DFT results

r2SCAN+D3(BJ) gives LuBiO4 (I41/a) a calculated lowest direct bandgap of 1.186 eV. B3LYP predicts that Ag2Cr2O7 (C2/m) has a calculated lowest direct bandgap of 2.271 eV. GW (G₀W₀@PBEsol) gives Kr (Im-3m) a calculated lowest direct bandgap of 11.51 eV. When Kr (solid, Fm-3m) is measured, the band gap is 11.7 eV (20 K, optical absorption). GW (G₀W₀@r2SCAN) gives Ba2SrWO6 (C2/m) a calculated lowest direct bandgap of 4.701 eV. DFT (r2SCAN) gives CsRb2ReO4 (I-4) a calculated lowest direct bandgap of 2.439 eV. RS-DDH predicts that C13H10N4Se5 (C2) has a calculated lowest direct bandgap of 1.779 eV. r2SCAN+D3(BJ) predicts that ZnAs2Te (R3m) has a calculated lowest direct bandgap of 0.777 eV. DFT (r2SCAN) gives Ag2CrSe2F (Pmmn) (antiferromagnetic order between adjacent (010) planes) (remark: doubtful: the gap is so narrow that the bands may be crossed or inverted) a calculated lowest direct bandgap of 0.039 eV.